DFT results

CsF6Sb [R-3] by DD-r²SCANH with spin-orbit coupling => excess of the least direct gap over the band gap by DD-r2SCANH 0.12 eV
delafossite CuGaO2 [R-3m] by DFT-HSE06 => net magnetic moment 0.00 μB per atom
FNbO4Zr (111) [Cc] by DFT-r2SCAN => surface energy 0.84 J/m²
InTi2W (110) [Fm-3m], slab: large by DFT-r2SCAN => adsorption energy of F by r2SCAN -2.418 eV
BaO4Sn3 [P-62c], nickel in an interstitial position by the study of a defect (r²SCAN, against HSE06's band edges) => defect's formation energy in mid-gap, under the growth that favours it 2.00 eV, interstitial's formation energy in mid-gap, from its element 1.58 eV
D03 Co3Fe, neutral vacancy on the cobalt sublattice, Co-rich by DFT-r2SCAN => formation energy 1.56 eV
InScTe3 [R3m] by DFT-HSE06 => calculated band gap 1.24 eV
V6SiC3 [P21/m], (10-1) surface by DFT-r2SCAN => surface energy 2.27 J/m²